DFT results

With r2SCAN, we obtain for a (100) slab of ZnMgS2 (P-4m2, tetragonal) (MgS-terminated, with ZnS beneath, from the bulk band edges) an E_vac − E_VBM of 6.2 eV. With r2SCAN+rVV10 with HSE06 band edges, we obtain for As on P's site in zinc-blende InP (F-43m) (in the growth that favours it most) a formation energy with the Fermi level at midgap of 0.02 eV. With r2SCAN with HSE06 band edges, we obtain for the Bi_N defect in cubic antiperovskite BiCa3N a (+1/0) defect level above the top of the valence band of 0.04 eV and a (+1/0) defect level below the bottom of the conduction band of 1.01 eV. With HSE06, we obtain for interstitial H next to interstitial H in cubic Y2O3 (Ia-3) a metastable (−1/−2) defect level above the top of the valence band of 2.11 eV and a metastable (−1/−2) defect level below the bottom of the conduction band of 3.55 eV. Calculations on RhBa2Ge (R3m, rhombohedral) with r2SCAN+rVV10 yield a magnetization M of 0.0 μB per atom. With r2SCAN with HSE06 band edges, we obtain for As vacancy in Cd2SiAs4 (Pnma) (site 4c at 0.1 0.25 0.96, in the growth that favours it most) (remark: further charges may be stable) a defect formation energy at the valence band maximum (q = +1) of 2.14 eV, a defect formation energy at the valence band maximum (q = 0) of 2.24 eV, a defect formation energy at the valence band maximum (q = -1) of 2.49 eV, a defect formation energy at the valence band maximum (q = -2) of 2.98 eV and a defect formation energy at the valence band maximum (q = -3) of 3.69 eV. Calculations on the V_Pb defect in Pb3Li14Rb2O14 (Immm, orthorhombic) (4i site at (0, 0, 0.23)) with r2SCAN with HSE06 band edges yield an unpaired electron count at charge +3 of 1, an unpaired electron count at charge +2 of 0.00, an unpaired electron count at charge +1 of 1, an unpaired electron count at charge 0 of 0.00, an unpaired electron count at charge -1 of 3 and an unpaired electron count at charge -2 of 2. Calculations on the Ag_Ga defect in 3R-GaAgO2 with DD-RSH-CAM yield a (+1/0) defect level above the top of the valence band of 0.30 eV, a (+1/0) defect level below the bottom of the conduction band of 2.33 eV, a (0/−1) defect level above the top of the valence band of 1.72 eV and a (0/−1) defect level below the bottom of the conduction band of 0.91 eV. Calculations on the N_O defect in double perovskite InBa2SbO6 with r2SCAN with HSE06 band edges yield an unpaired electron count at charge +1 of 2, an unpaired electron count at charge 0 of 1 and an unpaired electron count at charge -1 of 0.00. With r2SCAN, we obtain for a (01-11) slab of Nb4Ba5O15 (P-3m1, trigonal) (BaO2-terminated, with O beneath and, on the other side, O-terminated, with Ba beneath) a γ_avg of 1.00 J/m², an offset of occupied surface levels above the VB edge of 0.68 eV and a mean surface stress (fxx + fyy)/2 (tension positive) of 1.2 N/m. With r2SCAN, we obtain for the (10-11) surface of SrSn3 (R-3m) (ending in Sr over Sn) a change in distance of the outermost Sr atoms from the slab midplane on relaxation of -0.13 Å. Calculations on the Y_i defect in YAM (Al2Y4O9) with r2SCAN with HSE06 band edges yield a zero-phonon line for hole capture in charge state +2 of 4.92 eV, an E_rel (h⁺ capture at q = +2) of 1.30 eV, an average phonon energy for hole capture in charge state +2 of 60 meV, a lower limit on the Huang–Rhys factor for hole capture by a center of charge +2 of 21.6, a classical activation energy for non-radiative capture of a hole by the defect with charge +2 of 2.53 eV and a photoluminescence peak energy for radiative recombination of a valence-band hole with the defect in charge state +2 of 3.63 eV. With r2SCAN+rVV10 with HSE06 band edges, we obtain for interstitial Te in InAlTe3 (Cc) a (+2/+1) defect level above the top of the valence band of 0.11 eV, a (+2/+1) defect level below the bottom of the conduction band of 1.49 eV, a (+1/0) defect level above the top of the valence band of 0.23 eV, a (+1/0) defect level below the bottom of the conduction band of 1.38 eV, a (0/−2) defect level above the top of the valence band of 1.55 eV and a (0/−2) defect level below the bottom of the conduction band of 0.06 eV. With HSE06, we obtain for interstitial Al (Al_i) diffusion in C (diamond-cubic, +3 charge state) a 3D migration barrier of 1.96 eV. With HSE06, we obtain for the V_Ge defect in GaBa2GeN (P21/m, monoclinic) (remark: further charges may be stable) a (+2/+1) defect level above the top of the valence band of 0.34 eV, a (+2/+1) defect level below the bottom of the conduction band of 0.04 eV, a (+1/0) defect level above the top of the valence band of 0.38 eV and a (+1/0) defect level below the bottom of the conduction band of 0.00 eV. With HSE06, we obtain for the Mn_Pb defect in tetrabasic lead sulfate (Pb5O8S) (4e site (0.38, 0.06, 0.62)) a (+3/+2) defect level above the top of the valence band of 0.19 eV, a (+3/+2) defect level below the bottom of the conduction band of 3.26 eV, a (+2/+1) defect level above the top of the valence band of 0.29 eV, a (+2/+1) defect level below the bottom of the conduction band of 3.16 eV, a (+1/0) defect level above the top of the valence band of 0.85 eV and a (+1/0) defect level below the bottom of the conduction band of 2.59 eV. With r2SCAN, we obtain for a random substitutional alloy of ZnxNi1−xO (x = 0.625) (P63mc, hexagonal) (remark: The cell didn't keep the structure that is given, since it was strained by 4%, so its values are those of a distorted form) an E_f of -1.3 eV atom⁻¹. With r2SCAN+rVV10, we obtain for CaSr3H4Br4 (P4mm, tetragonal) a Ca–H nearest-neighbor distance of 2.41 Å, a Sr–H nearest-neighbor distance of 2.48 Å, a Ca–Br nearest-neighbor distance of 3.13 Å and a Sr–Br nearest-neighbor distance of 3.16 Å. With r2SCAN+rVV10, we obtain for a (112) slab of Ba5Sb3F (I4/mcm, tetragonal) (terminated by a half layer of Ba2F2, with Ba beneath) a change in distance of the outermost Ba atoms from the slab midplane on relaxation of -0.40 Å and a change in distance of the outermost F atoms from the slab midplane on relaxation of -0.20 Å. Calculations on interstitial In (In_i) diffusion in Al5Y3O12 (Ia-3d, cubic) (garnet, +3 charge state) with HSE06 yield a 3D migration barrier of 1.33 eV. Calculations on a (110) slab of Cu3PSe3S (Cm, monoclinic) (terminated by a half layer of Cu, with Se beneath, from the bulk band edges) with HSE06 yield an E_vac − E_VBM of 5.1 eV. With HSE06, we obtain for the V_La defect in alpha-La2S3 (Wyck. 4c, x/a = 0.14, y/b = 0.25, z/c = 0.2) a (+1/−1) defect level above the top of the valence band of 0.84 eV, a (+1/−1) defect level below the bottom of the conduction band of 0.89 eV, a (−1/−3) defect level above the top of the valence band of 0.96 eV and a (−1/−3) defect level below the bottom of the conduction band of 0.76 eV. With r2SCAN, we obtain for a (10-10) slab of V3Ba5O12F (P63/m, hexagonal) (Ba-terminated, with O beneath, from the bulk band edges) an electron affinity of 1.6 eV. Calculations on interstitial F in Sr3B6O11F2 (P21) with HSE06 yield a (+1/0) defect level above the top of the valence band of 0.75 eV, a (+1/0) defect level below the bottom of the conduction band of 6.50 eV, a (0/−1) defect level above the top of the valence band of 0.84 eV and a (0/−1) defect level below the bottom of the conduction band of 6.40 eV.